## karelianite (V2O3), +2.4% uniaxial strain parallel to [0001]
r2SCAN+rVV10 results
total magnetic moment per atom: 0.53 Bohr magnetons per atom

## LiPbGe in P63/mmc
r2SCAN results
remark: doubtful
electronic density of states near the Fermi level (within about 0.2 eV): 0.374 states/eV per atom

## AgCuGa2O4 in P-6m2
PW91 results
remark: doubtful
harmonic average of the effective mass of holes over crystal directions: 4.815 m_0

## ordered Si0.125Ge0.875 in P-43m, -1.5% (001) biaxial strain, out-of-plane dimension fixed
B3PW91 results
remark: doubtful: the step to a band edge, which was taken from another method's bands, may not hold here
theoretical smallest direct gap: 1.281 eV